Computed values

HSE06 on r2SCAN geometries predicts that substitutional N on the As site at a perfect screw dislocation in cubic GaAs (gallium arsenide) [F4̄3m, No. 216] (Burgers vector 1/2⟨110⟩, line along ⟨110⟩, core structure: glide set, reconstructed with a double period, one defect per 16.0 Å of line) (remark: not checked against measurements) has a ground-state charge of the core-segregated defect with E_F at the middle of the band gap of 0.00 e, a most stable charge state in the bulk with the Fermi level at mid-gap of 0.00 e, a (+2/0) transition level above the bulk valence band maximum for the defect at the dislocation core of 0.28 eV and a (0/-2) transition level above the bulk valence band maximum for the defect at the dislocation core of 0.78 eV.

HSE06 on r2SCAN geometries gives Bi_Si at the 90° Shockley partial in cubic Si (silicon) [Fd3̄m, No. 227] (Burgers vector 1/6⟨112⟩, line along ⟨110⟩, glide plane (111), core structure: glide set, with the single-period reconstruction, one defect per 15.4 Å of line) (remark: not checked against measurements) a ground-state charge of the core-segregated defect with E_F at the middle of the band gap of 1 e, a most stable charge state in the bulk with the Fermi level at mid-gap of 1 e, a (+1/0) transition level above the bulk valence band maximum for the defect at the dislocation core of 0.85 eV and a (0/-1) transition level above the bulk valence band maximum for the defect at the dislocation core of 0.90 eV.